Simulation summary

## Ba2Mg6AgGa in R-3m
r2SCAN meta-GGA results
real part ε_1 of the complex permittivity for 633 nm light: -8.1
dielectric loss factor ε″ at 633 nm wavelength: 23

## Fe5Ni6Zn in Immm
r2SCAN meta-GGA results
site-projected magnetic moment of Zn: -0.05 Bohr magnetons